## CoCuIn3 [P3m1], Sn substituting for In (next to 3 Co and 3 Cu), 1 in 18
DFT-r2SCAN results
substitution energy E_sub: 0.12 eV

## laitakarite (Bi4Se3), phosphorus-for-bismuth substitution (3-fold site), sublattice concentration 1/16
r2SCAN+rVV10 results
substitution energy E_sub: 0.35 eV

## ordered Ba0.5Sr0.5MgBi2 [I4mm], lead-for-bismuth substitution (site 2 of 3), sublattice concentration 1/20
r2SCAN+rVV10 results
remark: doubtful
substitution energy E_sub: 1.11 eV

## vanadium diboride [P-3m1], tellurium-for-boron substitution, sublattice concentration 1/36
r2SCAN+SOC results
substitution energy E_sub: 12.06 eV

## Ir4ZrMg3 [P4/mmm], ruthenium-for-iridium substitution, sublattice concentration 1/16
DFT-PBEsol results
substitution energy E_sub: 1.08 eV

## HgS [P42/mnm], In substituting for Hg, 1 in 16
r2SCAN+rVV10+SOC results
remark: doubtful
substitution energy E_sub: -0.79 eV

## Sn3Ag5Au3Pd [P3m1], platinum-for-palladium substitution, sublattice concentration 1/4
DFT-PBEsol results
substitution energy E_sub: 0.23 eV

## Al3RhCa2 [R-3m], lanthanum-for-calcium substitution, sublattice concentration 1/8
optB86b-vdW results
remark: doubtful: it includes the strain energy of another functional's geometry
substitution energy E_sub: -0.16 eV

## Al4Pt3MnY2 [C222], thallium-for-aluminum substitution (site 2 of 3), sublattice concentration 1/12
DFT-PBEsol results
substitution energy E_sub: 1.96 eV

## U3Fe2NiAl3 [P-62m], Cd substituting for Al, 1 in 9
DFT (LDA) results
remark: doubtful: it includes the strain energy of another functional's geometry
substitution energy E_sub: 1.20 eV

## In2NP [P3m1], sulfur-for-nitrogen substitution (site 1 of 3), sublattice concentration 1/9
PET-OMat-S+D3(BJ) (machine-learned potential) results
substitution energy E_sub: -1.88 eV

## Zr3SSe5 [P3m1], niobium-for-zirconium substitution (site 1 of 3), sublattice concentration 1/12
r2SCAN+rVV10 results
substitution energy E_sub: 2.42 eV

## pyrite-type Ir3Te8 [R-3], iodine-for-tellurium substitution (4-fold site), sublattice concentration 1/32
DFT-PBEsol results
substitution energy E_sub: 0.79 eV

## CdSc2Se4 [I41/amd], lead-for-scandium substitution, sublattice concentration 1/8
WC results
remark: doubtful: it includes the strain energy of another functional's geometry
substitution energy E_sub: 4.03 eV

## ordered AlAs0.75Sb0.25 [Cm], sulfur-for-arsenic substitution (site 3 of 4), sublattice concentration 1/12
SG4 results
substitution energy E_sub: 0.16 eV

## HfTi4Te10 [P-3m1], As substituting for Te (site 5 of 5), 1 in 30
HSE06+D3(BJ) results
remark: doubtful: it includes the strain energy of another functional's geometry
substitution energy E_sub: 0.76 eV

## ZnRb2Te2 [Ibam], arsenic-for-tellurium substitution, sublattice concentration 1/12
DFT-HSE06 results
substitution energy E_sub: 1.98 eV

## SnGa2CdAs4 [I-42m], lead-for-tin substitution, sublattice concentration 1/5
DFT-r2SCAN results
substitution energy E_sub: 0.60 eV

## Ga9In2Mg [P4/mmm], germanium-for-indium substitution, sublattice concentration 1/8
DFT-PBEsol results
remark: doubtful
substitution energy E_sub: 0.17 eV

## ordered In0.5Al0.5S [Ima2], tin-for-aluminum substitution, sublattice concentration 1/8
DFT-r2SCAN results
substitution energy E_sub: 3.14 eV

## GaRh4Sc3 [R-3m], copper-for-rhodium substitution (8-fold site), sublattice concentration 1/16
SevenNet-0 (machine-learned potential) results
substitution energy E_sub: 1.39 eV

## Ag2Ba2SeTeF2 [P4mm], bromine-for-selenium substitution, sublattice concentration 1/4
DFT (LDA) results
remark: doubtful: it includes the strain energy of another functional's geometry
substitution energy E_sub: 0.32 eV

## copper(I) tetrathiophosphate [Pmn21], tin-for-copper substitution (site 1 of 2), sublattice concentration 1/12
DFT-PBEsol results
substitution energy E_sub: 1.78 eV

## Ga9TiSc2 [P4/mmm], silicon-for-gallium substitution (site 4 of 4), sublattice concentration 1/18
rev-vdW-DF2 results
remark: doubtful: it includes the strain energy of another functional's geometry
substitution energy E_sub: 0.50 eV

## Sc2La5Mg [I4mm], manganese-for-magnesium substitution, sublattice concentration 1/4
MACE-MPA-0 (machine-learned potential) results
remark: doubtful: the cells may differ in a second way, such as a distortion that only some of them made, so their differences needn't come from the stated change
substitution energy E_sub: 1.07 eV

## Al2MgSe4 [I-4], iodine-for-selenium substitution, sublattice concentration 1/20
DFT-r2SCAN results
substitution energy E_sub: 2.77 eV

## TlNaS3 [Cm], phosphorus-for-sulfur substitution (next to 2 S), sublattice concentration 1/18
DFT-PBEsol results
substitution energy E_sub: 0.18 eV

## ordered In0.2Al0.8P0.6Sb0.4 [Cm], carbon-for-phosphorus substitution (site 3 of 3), sublattice concentration 1/9
N12 results
substitution energy E_sub: 2.16 eV

## Ba2BiI [R-3m], La substituting for Ba, 1 in 14
r2SCAN+SOC results
remark: doubtful
substitution energy E_sub: 0.73 eV

## Ni9In2Sn [P4/mmm], Zn substituting for Ni (site 1 of 4), 1 in 36
DFT-PBEsol results
substitution energy E_sub: -0.13 eV

## ordered Mg0.5Zn0.5Hf0.5Zr0.5 [P4mm], tungsten-for-hafnium substitution, sublattice concentration 1/8
PET-MAD-S 1.6 (machine-learned potential) results
substitution energy E_sub: 1.15 eV

## Sn5In7 [Pmm2], zinc-for-tin substitution (next to 6 In and 6 Sn), sublattice concentration 1/15
PET-OMat-S (machine-learned potential) results
substitution energy E_sub: 0.29 eV